At the transition-state theory on HSE06-D3(BJ)//r2SCAN+rVV10 level, the reaction Ru(tmm)(CO)3 → Ru(tmm)(CO)2* + CO (Ru(tmm)(CO)3 = tricarbonyl(trimethylenemethane)ruthenium) at a full inhibitor layer of benzotriazole (bound by benzotriazole + OH* → C6H4N3* + H2O; 2.1 per nm²) on amorphous SiO2 with 4.1 OH per nm² (1.45 nm² cell, gas at 10 Pa) (remark: not checked against measurements; an unconfirmed saddle; one patch of a glass that a learned potential made; the slab has a lower form; with estimated vibrations) shows a base-10 logarithm of the unimolecular rate constant from the adsorbed state in s⁻¹ at 250 °C of -9.3.